Computed values

According to DFT-r2SCAN, trigonal Bi$_2$Ca$_4$O$_9$ (space group P-3c1) (calculated at 300 K) has a frequency ω at which the normalized cumulative κ$_L$ of 100 nm grains reaches 50% of 63 cm-1 and a frequency ω at which the normalized cumulative κ$_L$ of 100 nm grains reaches 90% of 197 cm-1.

According to DFT-r2SCAN, tetragonal BaGaMg$_2$Si (space group I4mm) has a room-temperature resistivity of 22.0 μΩ·cm.

According to DFT-r2SCAN, rhombohedral B$_{12}$Cs$_3$H$_{12}$I (space group R-3m) has a 1D u$_{rms}$(Cs) at 0 K of 0.058 Å, a 1D u$_{rms}$(B) at 0 K of 0.069 Å, a 1D u$_{rms}$(H) at 0 K of 0.141 Å and a 1D u$_{rms}$(I) at 0 K of 0.049 Å.

At the HSE06 + SOC level, n-type carriers in β-O$_2$Pt (space group Pnnm) shows a Seebeck coefficient α for a doping density of 1e+18/cm³ at room temperature of -730 μV/K, a Seebeck coefficient α for a doping density of 1e+19/cm³ at room temperature of -532 μV/K, a Seebeck coefficient α for a doping density of 1e+20/cm³ at room temperature of -335 μV/K and a Seebeck coefficient α for a doping density of 1e+21/cm³ at room temperature of -146 μV/K.